First-principles data

HfPd8Sn2 (C2/m) by DFT-r2SCAN → interband ε2 (3 eV) 14, interband ε2 (5 eV) 7.6
Rh5ZnAl4 (P4/mmm) by DFT-r2SCAN → interband ε2 (3 eV) 13, interband ε2 (5 eV) 4.7
Ti2Pt9Zn (P4/mmm) by DFT-r2SCAN → interband ε2 (3 eV) 29, interband ε2 (5 eV) 6.1
Cs4Au3As (Pmm2) by DFT-r2SCAN → interband ε2 (0.5 eV) 0.03, interband ε2 (0.75 eV) 0.27, interband ε2 (1 eV) 0.90, interband ε2 (1.25 eV) 1.1, interband ε2 (1.5 eV) 7.5, interband ε2 (2 eV) 8.0